## non-crystalline InGaZnO₄, In atom (neighbours O at 2.06, 2.11, 2.12, 2.22 and 2.51 Å; nearest metal Ga at 2.94 Å; 5.33 Å from the defect) at an O vacancy (charge +1; the missing O was bonded to 1 In, 1 Ga and 2 Zn; nearest metals Ga at 1.9 Å, Zn at 2.0 Å, In at 2.5 Å, Zn at 2.6 Å and Zn at 3.3 Å)
HSE06 on r2SCAN geometries results
remark: a learned potential made the glass; it may ionize in a larger cell; this form is never the stable one in HSE06
s-like net spin within the atom's PAW radius: 0.005 electrons
spin-up minus spin-down p occupancy of the atom's PAW sphere: 0.001 electrons
d-projected spin population within the atomic PAW sphere: 0.000 electrons

## non-crystalline Ga₂O₃, Ga atom (neighbours O at 1.87, 1.90, 1.92, 1.93 and 2.25 Å; nearest metal Ga at 3.01 Å; 3.04 Å from the defect) at interstitial H (charge 0; as H on metal; nearest metals Ga at 1.8 Å, Ga at 2.5 Å, Ga at 2.5 Å, Ga at 2.8 Å and Ga at 3.0 Å)
LAK on r2SCAN geometries results
remark: a learned potential made the glass; this form is never the stable one in HSE06
s-like net spin within the atom's PAW radius: -0.001 electrons
spin-up minus spin-down p occupancy of the atom's PAW sphere: -0.001 electrons
d-projected spin population within the atomic PAW sphere: 0.000 electrons

## amorphous In-Ga-Zn oxide (In:Ga:Zn = 1:3:2), In atom (neighbours O at 2.03, 2.16, 2.28 and 2.40 Å; nearest metal Ga at 3.04 Å; 1.73 Å from the defect) with the most spin in its sphere at an O vacancy holding one H (charge 0; as H on metal; the missing O was bonded to 2 In and 1 Ga; nearest metals In at 1.7 Å, In at 2.0 Å, Ga at 2.2 Å, Zn at 3.4 Å and Zn at 3.5 Å)
r2SCAN results
remark: a learned potential made the glass; this form is never the stable one in HSE06
s-like net spin within the atom's PAW radius: 0.147 electrons
spin-up minus spin-down p occupancy of the atom's PAW sphere: 0.088 electrons
d-projected spin population within the atomic PAW sphere: 0.002 electrons

## amorphous In-Ga-Zn-O (In:Ga:Zn = 1:2:1), Zn atom (neighbours O at 1.92, 1.93, 1.94 and 1.99 Å; nearest metal Ga at 3.01 Å; 4.82 Å from the defect) at an O vacancy (charge +1; the missing O was bonded to 2 Ga and 1 Zn; nearest metals Zn at 1.8 Å, Ga at 1.9 Å, Ga at 2.3 Å, Ga at 2.9 Å and Ga at 3.6 Å)
LAK on r2SCAN geometries results
remark: a learned potential made the glass; this form is never the stable one in HSE06
s-like net spin within the atom's PAW radius: 0.003 electrons
spin-up minus spin-down p occupancy of the atom's PAW sphere: 0.003 electrons
d-projected spin population within the atomic PAW sphere: 0.003 electrons

## amorphous In-Ga-Zn-O (In:Ga:Zn = 1:3:6), Zn atom (neighbours O at 1.89, 1.93, 2.01 and 2.05 Å; nearest metal In at 3.08 Å; 4.38 Å from the defect) at an O vacancy (charge +1; the missing O was bonded to 1 Ga and 3 Zn; nearest metals Ga at 1.7 Å, Zn at 2.1 Å, Zn at 2.4 Å, Zn at 2.7 Å and Zn at 3.3 Å)
HSE06 on r2SCAN geometries results
remark: a learned potential made the glass; this form is never the stable one in HSE06
s-like net spin within the atom's PAW radius: 0.005 electrons
spin-up minus spin-down p occupancy of the atom's PAW sphere: 0.004 electrons
d-projected spin population within the atomic PAW sphere: 0.001 electrons